First-principles data

We ran DFT-HSE06 on Zn4TeS3 (P63mc) (remark: doubtful: it includes the strain energy of another functional's geometry) and found that its excess enthalpy over a mechanical mixture of P63mc ZnS and P63mc ZnTe is 38.07 meV atom⁻¹.